tetragonal BaO2 [I4/mmm], +2% uniaxial strain along [100] by HSE06 hybrid DFT => calculated energy gap 3.69 eV
orthorhombic AlB3N4 [Imm2], at 4.5 GPa by r2SCAN meta-GGA => calculated energy gap 3.49 eV
GaSbTe3, freestanding sheet by DFT (PBEsol) => calculated energy gap 0.00 eV
tetragonal Sr2HfZrO6 [P4/mbm] by HSE06@PBE => calculated energy gap 5.64 eV